First-principles data

Calculations on Co2AlB2 (space group Cmmm) with DFT (r2SCAN) yield a fraction of incident solar radiation absorbed by a flat surface of 50 %, a visible light transmittance of a film 10 nm thick of 39 %, a −Re(ε)/Im(ε) at a wavelength of 532 nm of 0.00 and a R at 532 nm of 38 %.

With r2SCAN+rVV10, we obtain for Pb4KS5 (space group I4/m) a volume of 26.0 Å³ per atom.